First-principles data

* near-interface Si dangling bond with three Si back-bonds at HfO₂/Si(001), 0.6 Å into the Si from interface 1, the upper (001) face of Si against HfO2, total charge 0, reaction: Si• + HCl → Si-Cl + H: r²SCAN (remark: one path at one site in one model; the bonds that change differ from those named; the released atom ends up bonded, not free; not checked against measurements) energy of the final state relative to the initial state -1.40 eV